Calculated properties

| crystal | symmetry | case | functional | mean NN distance [angstrom] | z_max − z_min of the slab's atomic positions [angstrom] | separation of the closest pair of atoms [angstrom] |
|---|---|---|---|---|---|---|
| FeCr2Se4 | C2/m | (110) surface, 10.2 Å film | DFT (PBEsol) | 2.383 | 9.249 | 2.343 |